Calculated properties

| Crystal | Space group | System | Theory | Remark | Result |
|---|---|---|---|---|---|
| InGaZnO₄ in a low-density amorphous state at 5.53 g/cm³ | - | Zn atom (with a share of the trapped electrons; neighbours O at 1.98, 2.05 and 2.07 Å; nearest metal In at 2.57 Å; 2.03 Å from the defect) at an O vacancy (charge 0; the missing O was bonded to 3 In and 1 Zn; nearest metals In at 1.7 Å, Zn at 2.0 Å, In at 2.5 Å, In at 2.9 Å and In at 2.9 Å) | r²SCAN ΔSCF | not checked against measurements; a learned potential made the glass | core-level Zn 2p binding-energy shift (relative to its element's mean in the defect-free film) 0.07 eV |
| the reaction cyclo[CH(SiH2)CHCHCHCH]* → (Cp)* + SiH2* on Si-terminated IrSi(011) (axes b < a < c) | - | - | rev-vdW-DF2 | this method missed its lab check; the saddle is mainly another motion than the bond's breaking | activation barrier from the adsorbed reactant 0.61 eV |
| organosilicate glass (SiCOH) in porous form (methyl:Si = 2:3, cell formula Si₂₇C₁₈O₄₅H₅₄) | - | one Cl2 molecule, at one cell's lowest site, centred 2.94 Å from the nearest atom of the undisturbed glass, closest contact Cl to O 2.80 Å | rev-vdW-DF2 on r²SCAN+rVV10 geometries | not checked against measurements; the glass is a bond-switching model; for the intact gas, which may also react with the glass | solution energy (from the free gas, negative if bound) -0.42 eV |
| rutile IrO₂ | - | averaged over orientations, single crystal with fully diffuse surfaces | r²SCAN+SOC + a Boltzmann size-effect model | not checked against measurements; its bulk resistivity comes from a calculation that missed its lab check | square-wire resistivity at 295 K (5 nm wide) 43.1 μΩ cm; square-wire resistivity at 295 K (10 nm wide) 28.3 μΩ cm; square-wire resistivity at 295 K (20 nm wide) 20.7 μΩ cm; square-wire resistivity at 295 K (50 nm wide) 16.3 μΩ cm |
| hydroxylated monoclinic ZrO₂(1̄11), with 4.5 bridging OH per nm² | - | etch step *Zr + *OH + HF(g) → *Zr-F + H2O(g) (HF turning OH into H2O), 1.33 nm² cell | rev-vdW-DF2//r²SCAN+rVV10 | not checked against measurements; no saddle was found; the barrier from the intact adsorbed state is unknown | overall barrier (largest rise from any state to a later one, desorption included) 1.11 eV |
| amorphous In-Ga-Zn oxide (In:Ga:Zn = 1:3:6) | - | hydroxyl's O at interstitial H (charge -1; with two electrons trapped on metals) | HSE06 on r²SCAN geometries | such values missed their lab check; a learned potential made the glass; some sites may ionize in a larger cell; some sites include a lasting rearrangement of the glass; most sites are probably less stable than at charge +1 | size of the quadrupole coupling C_Q of ¹⁷O (mean over 16 sites) 5.50 MHz; size of the quadrupole coupling C_Q of ¹⁷O (lowest of 16 sites) 3.96 MHz; size of the quadrupole coupling C_Q of ¹⁷O (highest of 16 sites) 7.58 MHz; scatter (1σ) of the size of the quadrupole coupling C_Q of ¹⁷O (over 16 sites) 1.01 MHz; size of the quadrupole coupling C_Q of ¹⁷O (mean over the 6 sites where it's bonded to 1 Ga and 2 Zn) 5.05 MHz; size of the quadrupole coupling C_Q of ¹⁷O (mean over the 3 sites where it's bonded to 2 Zn) 5.69 MHz |
| SiHF₃_ads → SiHF₂_ads + F_ads on silicon-terminated TaSi₂(101̄2) | - | - | optB88-vdW//rev-vdW-DF2 | not checked against measurements | reaction energy (each species adsorbed separately) -0.06 eV |
| gas-phase reaction SiClBr₂⁻ → SiClBr + Br⁻ | - | - | ωB97M-V//ωB97X-D3(BJ) | not checked against measurements | dissociation energy at 0 K 1.89 eV |
| bare Si(001)-2×1 | - | band of the rock of SiH2 bonded to two Ge (one mode per cell) at the reacting site after the step SiH2(g) → SiH2* (at the two atoms of one dimer (bare Ge and bare Ge)), 2.4 nm² cell | DFT-PBEsol | the product may have lower forms | harmonic wavenumber 361 cm-1 |
| β-Si₃N₄ | P6₃/m, no. 176 | pair made of a substitutional B impurity at the Si site and a substitutional O impurity at the N site, charge 0, Cs symmetry, atom: the defect's O, with 2 Si as neighbours | DFT-r2SCAN | - | bond angle Si-O-Si 130 degrees |
| wurtzite AlN with La on 8.33% of the cation sites | - | (0001) film at +2% biaxial strain, one quasi-random Al44La4N48 cell, single domain | DFT-PBEsol | not checked against measurements | elastic constant C11 288 GPa; elastic constant C12 109 GPa; elastic constant C13 105 GPa; elastic constant C33 266 GPa; elastic constant C44 96 GPa |
| amorphous ternary oxide containing indium and zinc in a mole ratio of 1 to 3 | - | O atom (bonded to 1 In and 3 Zn; 3.49 Å from the defect) at interstitial H (charge -1; as a hydroxyl; nearest metals Zn at 2.3 Å, Zn at 2.4 Å, Zn at 2.5 Å, Zn at 2.7 Å and Zn at 2.9 Å) | HSE06 on r²SCAN geometries | such values missed their lab check; a learned potential made the glass; it may ionize in a larger cell; metals trap two of the electrons, and in HSE06 such forms are almost never as stable as charge +1; includes a lasting rearrangement of the glass | quadrupole coupling C_Q of ¹⁷O 2.41 MHz |
| clean (110)-oriented RuAl surface | - | surface Ru atom (bonded to 6 Al and 4 Ru, and to Br of the adsorbate; 0.1 Å above the adsorbate-free surface's top heavy atom) beside intact adsorbed HBr, coverage 1.00 per nm² | r²SCAN ΔSCF on r²SCAN+rVV10 geometries | its lab check passed, but had no case like this; at best metastable, as a reacted form is lower | core-level Ru 3d5/2 binding-energy shift (relative to the substrate's own line) 0.07 eV; initial-state part of the Ru 3d5/2 shift (relative to the substrate's own line) 0.18 eV; final-state (screening) part of the Ru 3d5/2 shift (relative to the substrate's own line) -0.11 eV |
| gas-phase reaction AlMeCl2 → AlMeCl + Cl | - | - | CCSD(T)//PBE0-D3(BJ) | not checked against measurements | bond dissociation enthalpy at 298 K 493.6 kJ/mol |
| N on O's site in amorphous In-Ga-Zn oxide (In:Ga:Zn = 5:1:6) | - | at an O site originally bonded to Zn at 1.94 Å, Zn at 1.97 Å, Zn at 2.03 Å, In at 2.10 Å, Fermi level at the conduction band minimum, against ½N2 and ½O2 | DFT-r2SCAN | a learned potential made the glass; not checked against measurements, and a related check on crystals missed; one site in one model | formation energy (charge +1) 5.17 eV |
| gas-phase dissociative ionization e⁻ + AlMe2(OAc) → AlMe(OAc)⁺ + CH3 + 2 e⁻ | - | - | CCSD(T)//ωB97X-D3(BJ) | not checked against measurements | thermochemical threshold energy at 0 K 9.70 eV |
| β-Ga₂O₃ | C2/m, no. 12 | substitutional Fe impurity at the Ga site, on the Ga site with 6 O neighbours at a mean 2.00 Å, net spin 4 μB at charge +1 and 5 μB at charge 0 | HSE06 + one-dimensional multiphonon theory | the spin is unsure; the host also self-traps holes; from an extrapolated curve; such values missed their lab check badly, and real capture can be far faster | direct multiphonon capture cross-section at 300 K (hole capture at charge 0) 1.1e-15 cm²; direct multiphonon capture cross-section at 150 K (hole capture at charge 0) 1.4e-15 cm²; direct multiphonon capture cross-section at 450 K (hole capture at charge 0) 8.9e-16 cm²; direct multiphonon capture coefficient at 300 K (hole capture at charge 0) 6.4e-09 cm³/s; activation energy of the capture cross-section near 300 K (hole capture at charge 0) -0.01 eV |
| amorphous WO₃ with 4.1 × 10¹⁴ OH/cm² (model of W native oxide) | - | reaction O-H* + Ru(dmbd)(CO)3 → O-Ru(CO)3(dmbd·H)* (Ru(dmbd)(CO)3 = tricarbonyl(2,3-dimethylbutadiene)ruthenium), 1.46 nm² cell, gas at 10 Pa | transition-state theory on rev-vdW-DF2//r²SCAN+rVV10 | this method missed its lab check on sticking probabilities; a lower path may exist; one patch of a glass that a learned potential made; the product can fall back, so it assumes a further step that takes 1 s | log10 of the net rate per site in s⁻¹, ignoring competing reactions (150 °C) -8.3; log10 of the net rate per site in s⁻¹, ignoring competing reactions (250 °C) -9.6; log10 of the net rate per site in s⁻¹, ignoring competing reactions (350 °C) -10.5; log10 of the net rate per site in s⁻¹, ignoring competing reactions (450 °C) -11.1 |
| surface-bound CH₃NH₂ on silicon-terminated C54-TiSi₂(111) | - | - | rev-vdW-DF2 | - | shortest bond from adsorbate N to surface Ti 2.38 Å; C-H bond length within the adsorbate 1.10 Å; C-N bond length within the adsorbate 1.48 Å; N-H bond length within the adsorbate 1.03 Å |
| isolated Au adatom on Au(100) | - | - | transition-state theory on PBEsol with r²SCAN+rVV10's prefactor | the same calculation in r2SCAN+rVV10 missed its lab check on barriers | rate per path of hopping in the easiest direction (25 °C) 0.62 s⁻¹; rate per path of hopping in the easiest direction (100 °C) 210 s⁻¹; rate per path of hopping in the easiest direction (250 °C) 160000 s⁻¹; rate per path of hopping in the easiest direction (400 °C) 6.2e+06 s⁻¹ |
| amorphous HfO₂ surface bearing 6.7 OH groups per nm² | - | reaction O-H* + Hf(MeCp)2Me(OMe) → O-Hf(MeCp)2(OMe)* + CH4 (Hf(MeCp)2Me(OMe) = methoxo(methyl)bis(methylcyclopentadienyl)hafnium) at a full inhibitor layer of butylphosphonic acid (bound by BuPO3H2 + OH* → PC4H10O3* + H2O; 3.3 per nm²), less one molecule per cell,, 1.19 nm² cell | optB88-vdW//r²SCAN+rVV10 | not checked against measurements; a product has no bond to the surface, and might desorb; a surface atom is drawn up, over an unknown barrier; one patch of a glass that a learned potential made; the separated products may be too high | reaction energy (from the separated reactants to the separated products) -2.17 eV |
| gas-phase reaction MgCp2(CO) → MgCp2 + CO | - | - | ωB97M-V//PBE0-D3(BJ) | not checked against measurements; a ligand is only loosely held | bond dissociation enthalpy at 298 K 4.7 kJ/mol; Gibbs energy of reaction at 298 K and 1 bar -20 kJ/mol; Gibbs energy of reaction at 500 K and 1 bar -41 kJ/mol; Gibbs energy of reaction at 700 K and 1 bar -62 kJ/mol |
| amorphous ternary oxide containing indium and zinc in a mole ratio of 1 to 2 | - | Zn atom (bonded to 4 O; 3.70 Å from the defect) at an O vacancy holding one H (charge +1; as H on metal; the missing O was bonded to 3 In and 1 Zn; nearest metals Zn at 2.1 Å, In at 2.1 Å, In at 2.6 Å, In at 3.1 Å and In at 3.2 Å) | HSE06 on r²SCAN geometries | such values missed their lab check; a learned potential made the glass | quadrupole coupling C_Q of ⁶⁷Zn 25.7 MHz |
| rock-salt TiC | Fm-3m | B migration by the vacancy mechanism, path: the lowest for long-range travel, on C's site, paired with a vacancy of C | DFT-PBEsol | a rival form or path lies close; not checked against measurements | migration volume (positive if pressure raises the barrier) 4.5 Å³; slope of the migration barrier with tensile biaxial strain in the (001) plane (minimum over orientations) -185 meV/%; slope of the migration barrier with tensile biaxial strain in the (001) plane (maximum over orientations) -83 meV/%; slope of the migration barrier with tensile strain under uniaxial stress along [100] (minimum over orientations) -77 meV/%; slope of the migration barrier with tensile strain under uniaxial stress along [100] (maximum over orientations) 6 meV/% |
| gaseous RuOF4 | - | name: tetrafluorooxoruthenium | ωB97X-D3(BJ) | - | zero-point energy 0.370 eV; lowest harmonic wavenumber 100 cm-1; highest harmonic wavenumber 1201 cm-1 |
| α-quartz SiO2(0001) with 9.7 geminal silanols per nm² | - | surface Si atom (bonded to 4 O; 2.8 Å below the surface's top heavy atom; one of 7 alike) | PBEsol ΔSCF on r²SCAN+rVV10 geometries | its lab check passed, but had no case like this | core-level Si 2p3/2 binding energy (from the vacuum level, calibrated to one measured line) 108.48 eV; core-level Si 2p3/2 binding-energy shift (relative to the substrate's own line) 0.05 eV |
| gaseous InHI2⁻ | - | doublet, anion of: hydridodiiodoindium | ωB97X-D3(BJ) | - | zero-point energy 0.176 eV |
| amorphous ternary oxide containing indium and gallium in a mole ratio of 1 to 5 | - | O atom (neighbours Ga at 1.86 Å (which has 5 O), In at 2.14 Å (5 O); H at 0.994 Å; 0.99 Å from the defect) at interstitial H (charge 0; as a hydroxyl; nearest metals Ga at 2.1 Å, Ga at 2.4 Å, In at 2.7 Å, Ga at 2.7 Å and Ga at 3.3 Å) | HSE06 on r²SCAN geometries | a learned potential made the glass; this form is never the stable one in HSE06 | net s spin on the atom (in its PAW sphere) 0.009 electrons; net p spin on the atom (in its PAW sphere) 0.059 electrons |
| Rh | Fm3̄m, no. 225 | self-supporting film (orientation (110), thickness 1.21 nm), 9 atomic layers, with 9.8 Cl atoms/nm² adsorbed in an ordered layer on the top face | PBEsol on rescaled r²SCAN geometries | functionals differ widely on its moments | largest atomic magnetic moment 0.00 μB |
| the gas-phase reaction As(NMe2)3 + H2O → As(NMe2)2(OH) + HNMe2 | - | - | transition-state theory on ωB97M-V//PBE0-D3(BJ) | not checked against measurements; the barrier from the reactants' complex may be much higher | log10 of the rate per molecule in s⁻¹ under 100 Pa of the co-reactant (200 °C) -6.2; log10 of the rate per molecule in s⁻¹ under 100 Pa of the co-reactant (300 °C) -4.7; log10 of the rate per molecule in s⁻¹ under 100 Pa of the co-reactant (400 °C) -3.6 |
| gaseous MoO2Cl(OMe) | - | name: chloro(methoxo)dioxomolybdenum | binary-encounter-Bethe (BEB) theory on Hartree-Fock orbitals with an ωB97M-V threshold | not checked against measurements; Hartree-Fock's electronic state may differ from DFT's | total electron-impact ionization cross section at 12 eV 0.0918 Å²; total electron-impact ionization cross section at 15 eV 0.852 Å²; total electron-impact ionization cross section at 20 eV 3.24 Å²; total electron-impact ionization cross section at 30 eV 7.39 Å²; total electron-impact ionization cross section at 50 eV 11.3 Å²; total electron-impact ionization cross section at 70 eV 12.6 Å² |
| gas-phase dissociation ZrCpBr → ZrCp + Br | - | - | PBE0-D3(BJ)//ωB97X-D3(BJ) | not checked against measurements; a ground state's spin is unsure | bond dissociation energy at 0 K 4.86 eV |